{"formula": "orthorhombic Hf(CN₂)₂", "sg": "#60", "xc": "DFT-HSE06", "300 K lattice thermal conductivity (LTC) along a from the Peierls–Boltzmann equation using HSE06 [W/(m K)]": 2.95, "κph,b (300 K, HSE06 BTE) [W/(m K)]": 1.80, "c-axis lattice thermal conductivity at 300 K from the Boltzmann transport equation with HSE06 [W/(m K)]": 1.94, "phonon MFP at 50% of cumulative κL at 300 K from the HSE06 Boltzmann transport equation [nm]": 18.7, "HSE06-BTE average κ_lat at 300 K with no isotope scattering [W/(m K)]": 2.24, "4ph share of the total scattering rate of heat-carrying phonons at 300 K (HSE06 phonon BTE) [%]": 30.4}
{"formula": "Sc4Ga2O", "sg": "I4/mmm", "xc": "DFT-HSE06", "remark": "without scattering by electrons; metallic, and in good metals electrons carry most of the heat; the lattice part leaves out scattering by electrons, so may be too high", "300 K lattice thermal conductivity (LTC) along a from the Peierls–Boltzmann equation using HSE06 [W/(m K)]": 8.09, "κph,b (300 K, HSE06 BTE) [W/(m K)]": 8.09, "c-axis lattice thermal conductivity at 300 K from the Boltzmann transport equation with HSE06 [W/(m K)]": 2.43, "HSE06-BTE average κ_lat at 300 K with no isotope scattering [W/(m K)]": 6.25, "phonon thermal conductivity κph at 300 K in the best heat-conducting direction, calculated with HSE06 [W/(m K)]": 8.09}
{"formula": "tetragonal ZnCN₂", "sg": "#122", "xc": "DFT-HSE06", "300 K lattice thermal conductivity (LTC) along a from the Peierls–Boltzmann equation using HSE06 [W/(m K)]": 7.63, "κph,b (300 K, HSE06 BTE) [W/(m K)]": 7.63, "c-axis lattice thermal conductivity at 300 K from the Boltzmann transport equation with HSE06 [W/(m K)]": 8.44, "phonon MFP at 50% of cumulative κL at 300 K from the HSE06 Boltzmann transport equation [nm]": 66.0, "HSE06-BTE average κ_lat at 300 K with no isotope scattering [W/(m K)]": 8.04, "4ph share of the total scattering rate of heat-carrying phonons at 300 K (HSE06 phonon BTE) [%]": 26.8}
{"formula": "monoclinic Mg₄ZnO₅", "sg": "#12", "xc": "DFT-HSE06", "300 K lattice thermal conductivity (LTC) along a from the Peierls–Boltzmann equation using HSE06 [W/(m K)]": 15.23, "κph,b (300 K, HSE06 BTE) [W/(m K)]": 20.15, "c-axis lattice thermal conductivity at 300 K from the Boltzmann transport equation with HSE06 [W/(m K)]": 13.48, "phonon MFP at 50% of cumulative κL at 300 K from the HSE06 Boltzmann transport equation [nm]": 50.1, "HSE06-BTE average κ_lat at 300 K with no isotope scattering [W/(m K)]": 16.15, "4ph share of the total scattering rate of heat-carrying phonons at 300 K (HSE06 phonon BTE) [%]": 9.0}
{"formula": "rhombohedral KLaTe₂", "sg": "#166", "xc": "DFT-HSE06", "300 K lattice thermal conductivity (LTC) along a from the Peierls–Boltzmann equation using HSE06 [W/(m K)]": 2.86, "κph,b (300 K, HSE06 BTE) [W/(m K)]": 2.86, "c-axis lattice thermal conductivity at 300 K from the Boltzmann transport equation with HSE06 [W/(m K)]": 1.21, "phonon MFP at 50% of cumulative κL at 300 K from the HSE06 Boltzmann transport equation [nm]": 18.3, "HSE06-BTE average κ_lat at 300 K with no isotope scattering [W/(m K)]": 2.34, "4ph share of the total scattering rate of heat-carrying phonons at 300 K (HSE06 phonon BTE) [%]": 15.2}